{"compound": "NbRhCo4", "space_group": "F-43m", "system": "neutral H interstitial, 24-atom host supercell", "method": "rev-vdW-DF2", "average DOS within approximately ±0.4 eV of the Fermi level [states/eV per atom]": 1.360, "spin polarisation near the Fermi level [%]": -47.55, "total magnetization of the cell [Bohr magnetons]": 20.15, "maximum local spin moment [Bohr magnetons]": 1.283}
{"compound": "MnCoAl12", "space_group": "Amm2", "method": "DFT (r2SCAN)", "average DOS within approximately ±0.4 eV of the Fermi level [states/eV per atom]": 0.319}